Computed values

When an ordered monolayer of the phosphonic acid C6H6F9O3P (R-PO(OH)2 → RPO3H* + ½ H2, R = 1H,1H,2H,2H-perfluorohexyl) on bare W(110) (3.54 molecules per nm², 1 per cell) is calculated with rev-vdW-DF2 (remark: not checked against measurements), the energy change per molecule on reaction of the gas with the uncoated surface (negative if energy is released) is -2.93 eV, the reaction energy per unit area relative to the uncoated surface and gas-phase molecules (negative = favorable) is -10.4 eV/nm² and the substrate work function before coating is 5.11 eV.
When the reaction CH2CNCH2* → CH2CN* + CH2* on Si-terminated NiSi2(111) is calculated with RPBE//rev-vdW-DF2 (remark: not checked against measurements), the reaction energy with each species adsorbed separately is -0.02 eV.
We ran r²SCAN+rVV10 on a freestanding (111)-oriented ZrO₂ thin film 10 cation layers thick, cut from the ferroelectric orthorhombic Pca2_1 phase (polar axis [001], adsorbed species: OH⁻ (positive face) and H⁺ (negative face), 1 each per 46 Å²) (remark: not checked against measurements; sensitive to the arrangement of H) and found that its vacuum level offset ΔE_vac (positive polar face minus negative polar face) is 0.62 eV and its ionization potential change ΔI compared with the bare slab (bulk valence band top to vacuum level, both faces averaged) is -0.76 eV.
When an isolated system of one neutral helium atom and one neutral sodium atom (lowest-lying state found, central collision (b = 0), energy in the centre-of-mass frame) is calculated with scalar-relativistic Hartree-Fock (remark: not checked against measurements), the closest-approach distance at 1000 eV is 0.1462 angstrom and the closest-approach distance at 3000 eV is 0.0699 angstrom.
We ran r²SCAN+rVV10 on the reaction SiH3CH3(g) → SiH3* + CH3* (dissociative adsorption; SiH3 goes to the Ge atom and CH3 to the Si atom) at neighbouring atoms of two dimers in one row (bare Si and bare Ge) on otherwise H-covered Si(001)-2×1 (2.36 nm² cell) (remark: not checked against measurements) and found that its energy of adsorption before reaction, with negative values for bound states is -0.50 eV and its overall reaction energy, from the separated reactants to the product is -2.32 eV.
We ran r²SCAN+rVV10 on pseudomorphic Ag on bare TiN(111), ending in Ti (remark: this method missed its lab check on wetting; the slab's magnetism may be an artefact) and found that its incremental formation energy per atom of layer 1 vs. unstrained bulk metal (negative values indicate wetting) is -0.50 eV, its ΔEf (ML 2) per atom vs. unstrained bulk metal is -0.04 eV, its ΔEf (ML 3) per atom vs. unstrained bulk metal is 0.06 eV, its surface energy change Δγ at 1 ML, with the film metal referenced to its bulk is -1.04 J m-2 and its cohesive energy per atom of the first monolayer on the substrate, including film–substrate bonding, vs. free atoms (positive = bound) is 3.67 eV.
We ran GGA-PBEsol on Ti substituting for Al at the Σ5 (310)[001] symmetric tilt grain boundary in IrAl with the CsCl structure (1 solute atom per 0.85 nm²) (remark: not checked against measurements) and found that its Rice-Wang embrittlement energy per solute atom, signed negative for embrittlers and positive for cohesion enhancers, solute at its lowest-energy site on either fracture surface is -0.12 eV.
We ran PBE0-D3(BJ) on the gas-phase reaction SiHEt3 → SiHEt2 + Et and found that its ΔH_diss(298 K) of the bond is 346.4 kJ/mol and its molar reaction entropy Δ_rS_m at 298 K and 1 bar is 202 J/(mol K).
We ran TASK on r²SCAN geometries on zinc-blende SiC (3C, F-43m) containing 4.5×10²⁰ P atoms/cm³ in place of 0.926% of the Si atoms (periodic dopants in the neutral charge state, lattice vectors of the r2SCAN-relaxed undoped host, spin-orbit effects omitted) (remark: not checked against measurements) and found that its Fermi-surface band velocity as a fraction of the undoped band's, corrected for folding by the dopant superlattice is 1, its spectral weight of the band crossing EF after unfolding is 98 %, its P character of the band at the Fermi surface is 1.9 % and its replaced-atom character of the undoped band at the Fermi surface is 0.6 %.
When a Co-on-Hf substitution (CoHf) in ordered Hf₀.₅Zr₀.₅O₂ (Pc, monoclinic) (atomically ordered alloy, global-minimum geometry for each charge state q) is calculated with HSE (remark: the supercell may bias an open shell's anisotropy; not checked against measurements), the CTL (-2/-3) referenced to the valence band edge, cell volume changed hydrostatically by -1.5% is 5.554 eV, the CTL (-2/-3) referenced to the valence band edge, cell volume changed hydrostatically by +1.5% is 5.417 eV, the ε(-2/-3) − E_VBM at -2% biaxial (001) strain is 5.501 eV, the ε(-2/-3) − E_VBM at +2% biaxial (001) strain is 5.434 eV, the (-2/-3) charge transition level above the VBM at -1% strain under uniaxial stress along [100] is 5.483 eV and the (-2/-3) charge transition level above the VBM at +1% strain under uniaxial stress along [100] is 5.489 eV.
We ran r²SCAN-D4//rev-vdW-DF2 on the sublimation Ga2(mmp)2(Me)4(s) → Ga2(mmp)2(Me)4(g) (molecular crystal, SG P21/c, 2 f.u./primitive cell, hypothetical packing modeled on the In analog) (remark: the same calculation in rev-vdW-DF2 missed its lab check on differences between like compounds) and found that its ΔE_sub (static, no vibrations) is 110.4 kJ/mol, its molar enthalpy of sublimation at T = 298 K is 105.5 kJ/mol and its D4 vdW part of the vibrationless sublimation energy is 75.1 kJ/mol.
We ran CCSD(T)//ωB97X-D3(BJ) on the gas-phase EI fragmentation GeOI₂ + e⁻ → [GeOI]⁺ (rearrangement ion) + I + 2e⁻ (remark: not checked against measurements) and found that its thermodynamic threshold energy at 0 K is 10.20 eV.
We ran r²SCAN+rVV10//rev-vdW-DF2 on the reaction MoO2Cl2* + H* → MoO2Cl* + HCl* on Mo/Si-terminated tetragonal MoSi2(110) (remark: the same calculation in rev-vdW-DF2 missed its lab check; probably too high; only an estimate, as no saddle converged) and found that its transition-state energy relative to the separately adsorbed reactants is 1.72 eV.
We ran r²SCAN+rVV10//rev-vdW-DF2 on the surface step H₂O* + Cl* → HCl* + OH* on the (111) face of copper (remark: not checked against measurements) and found that its reaction energy with each species adsorbed separately is 1.23 eV.
We ran B2GP-PLYP-D3(BJ)//ωB97X-D3(BJ) on the gas-phase DEA reaction WHCl + e⁻ → WH⁻ + Cl (remark: not checked against measurements; spin-contaminated) and found that its thermodynamic threshold energy at 0 K is 3.59 eV.
When Os adsorbed on free-standing single-layer 2H-MoTe₂ is calculated with rev-vdW-DF2, the equilibrium charge state at midgap is 0.00 e.
We ran HSE on a Ce-on-Mg substitution (CeMg) in rock-salt magnesium monoxide (remark: not checked against measurements) and found that its no-phonon line energy for electron trapping by the defect in charge state +2 is 3.56 eV, its Franck-Condon shift dFC for capture of an electron by a center of charge +2 is 1.24 eV, its mean phonon energy ħω for electron capture at q = +2 is 91 meV, its Huang–Rhys factor S (lower bound, electron capture, q = +2) is 13.6, its configuration-coordinate crossing-point barrier for electron capture by the +2 charge state is 1.08 eV and its PL peak position for radiative electron capture by the +2 charge state is 2.32 eV.
When the surface step CCH₂CHC* + O* → CCHCHC* + OH* on the (111) face of iridium is calculated with harmonic transition-state theory on optB88-vdW//rev-vdW-DF2 (remark: the same calculation in rev-vdW-DF2 missed its lab check on barriers), the log10(kf/s⁻¹) at 200 °C, per site at unit coverages is -1.2, the log10(kf/s⁻¹) at 300 °C, per site at unit coverages is 1.4, the log10(kf/s⁻¹) at 400 °C, per site at unit coverages is 3.2 and the log10 of the reverse reaction rate per site in s⁻¹ at unit coverages and 300 °C is 2.5.
When F on O's site in amorphous In-Ga-Zn oxide (In:Ga:Zn = 1:3:6) (at an O site originally bonded to Ga at 1.82 Å, Ga at 1.83 Å, Zn at 1.98 Å, Fermi level at the conduction band minimum, against ½F2 and ½O2) is calculated with r²SCAN (remark: a learned potential made the glass; not checked against measurements; one site in one model; the ion has left its site, so it's more like an interstitial near a neutral vacancy), the charged-state formation energy (q = -1) is 0.55 eV.
We ran r²SCAN+rVV10//rev-vdW-DF2 on CHCHCCHC adsorbed on Ni(111) (remark: the same calculation in rev-vdW-DF2 missed its lab check) and found that its formation energy (reference species: CH₄(g), H₂(g)) is 6.33 eV.
We ran HSE on the F–H complex (F_O–Hᵢ) in monoclinic hafnium(IV) oxide (P2₁/c, monoclinic) (3-fold Hf-coordinated O site, mean distance 2.08 Å, total magnetic moment 0 μB for q = 0 and 1 μB for q = -1) (remark: one charge is never the lowest (negative U); from an extrapolated curve; such barriers missed their lab check, and real ones can be far lower) and found that its ΔEb for electron capture, q = 0 (classical, from potential energy curves along the configuration coordinate) is 0.18 eV and its Marcus barrier for electron capture in charge state 0 is 0.19 eV.
We ran transition-state theory on r²SCAN+rVV10 on the reaction [C5H7O2]* + Ru(EtCp)2 → EtCp* + [C5H7O2]Ru(EtCp)* (Ru(EtCp)2 = bis(ethylcyclopentadienyl)ruthenium) at a full inhibitor layer of acetylacetone (enol) (bound by Hacac + OH* → C5H7O2* + H2O; 2.8 per nm²) on Cu₂O(100) surface bearing 5.6 bridging OH groups per nm², representing the native oxide of copper (1.43 nm² supercell, gas pressure 10 Pa) (remark: not checked against measurements; from a constrained structure, not a true saddle; the constraint may raise the top; the product can fall back, so it assumes a further step that takes 1 s; with estimated vibrations) and found that its log10(net TOF / s⁻¹) at 150 °C, without competing reactions is -35.0, its log10(net TOF / s⁻¹) at 250 °C, without competing reactions is -30.9 and its log10(net TOF / s⁻¹) at 350 °C, without competing reactions is -28.1.
We ran r²SCAN on an excess hydrogen atom in a-Pd₈₀Si₂₀ (mean of the per-cell values) (remark: this method missed its lab check on diffusion barriers; a learned potential made the glass) and found that its zero-point correction to the solution energy at the most stable site (from H2 gas) is -0.01 eV, its zero-point correction to the activation energy of permeation (from H2 gas) is 0.03 eV and its zero-point correction to the activation energy of diffusion is 0.04 eV.
We ran harmonic transition-state theory on optB88-vdW//rev-vdW-DF2 on *CH₂CHCCH → *CH₂CHCC + *H over Mo(111) (remark: the same calculation in rev-vdW-DF2 missed its lab check on barriers) and found that its decadic logarithm of the forward rate coefficient in s⁻¹ at 200 °C is 10.0, its decadic logarithm of the forward rate coefficient in s⁻¹ at 300 °C is 10.6, its decadic logarithm of the forward rate coefficient in s⁻¹ at 400 °C is 11.0, its log10 of the reverse reaction rate per site in s⁻¹ at unit coverages and 300 °C is 5.3 and its log10 of the reactive uptake coefficient per gas-surface collision at T = 300 °C is 0.0.
We ran LAK with a full core hole on r²SCAN geometries on an O atom (neighbours Ga at 1.87 Å (which has 4 O), Zn at 1.90 Å (4 O), Zn at 1.96 Å (4 O), Zn at 1.98 Å (4 O)) in amorphous 1:3:2 indium-gallium-zinc oxide (pristine, quenched model 1, 1 eV broadening, energies calibrated against the measured ZnO peak) (remark: not checked against measurements; a learned potential made the glass) and found that its O K-edge XAS peak cross-section (1st of 2 peaks) is 1.18 Mb and its peak absorption cross section at the oxygen K edge (2nd peak out of 2) is 0.65 Mb.
We ran r²SCAN on vacancy-compensated P21/c HfO₂ with 6.25 cation% Sr and 3.12% of the O sites empty (dopants filling adjacent cation layers in sequence, layer normal along c of the polar phase) (fully relaxed Hf₃₀Sr₂O₆₂ supercell) (remark: not checked against measurements) and found that its average high-frequency dielectric constant ε∞ is 4.44.
When a Zn atom (bonded to 3 O at 1.80 to 1.97 Å) in amorphous 4:2:3 indium-gallium-zinc oxide (sample 1, generated by quenching, no defect introduced) is calculated with HSE06 on r²SCAN geometries (remark: such values missed their lab check; a learned potential made the glass), the ⁶⁷Zn quadrupolar coupling constant C_Q is 52.5 MHz.
We ran ωB97X-D3(BJ) on gaseous AlCl2(OSiH3) (name: dichloro(siloxo)aluminium) and found that its distance between the central Al atom and a coordinating Cl atom is 2.070 angstrom, its Al-O internuclear distance is 1.663 angstrom, its θ_Cl-Al-Cl is 119 ° and its angle subtended at Al by Cl and O is 120 °.
We ran ωB97M-V//PBE0-D3(BJ) on the gas-phase reaction Sn(tBu)(NMe2)3 → SnH(tBu)(NMe2)2 + MeN=CH2 (remark: not checked against measurements) and found that its single-step barrier height in enthalpy at 298 K is 231.7 kJ/mol, its GTS − G_reactants at 298 K and 1 bar, single step is 235 kJ/mol, its GTS − G_reactants at 500 K and 1 bar, single step is 235 kJ/mol and its GTS − G_reactants at 700 K and 1 bar, single step is 235 kJ/mol.
When 2L MoS₂ (3R, AbA/BcB) (εxx = εyy = -4%, atomic planes listed from the bottom, A/B/C for anions and a/b/c for cations) is calculated with optB86b-vdW (remark: not checked against measurements), the electrostatic potential jump from the vacuum below to the vacuum above is -44.8 mV, the interlayer shear mode frequency in the rigid-layer approximation is 20.8 cm-1, the layer-breathing phonon frequency with the layers treated as rigid is 35.4 cm-1, the VB splitting at K (top two bands) is 48 meV and the ⟨φ⟩_top − ⟨φ⟩_bottom (layer averages of the electrostatic potential at the atoms) is -42.2 mV.
We ran DD-PBE0 on HSE06 geometries on interstitial C (Cᵢ) in wurtzite aluminium nitride (charge +1, spin 1/2, about Cs symmetry, nucleus: Al with 4 N at 1.84 to 1.91 Å, 1.91 Å from the atom with the most spin) and found that its ²⁷Al nuclear quadrupole coupling constant (NQCC) is 15.5 MHz and its net unpaired spin inside the atomic Voronoi polyhedron is 0.000 electrons.
We ran DD-PBE0 on F_i in low-density a-InGaZnO₄ (ρ = 5.24 g/cm³) (Fermi level at the conduction band edge, relative to ½F₂) (remark: a learned potential made the glass; not checked against measurements) and found that its formation energy standard deviation among defect sites, charge -1 is 0.25 eV.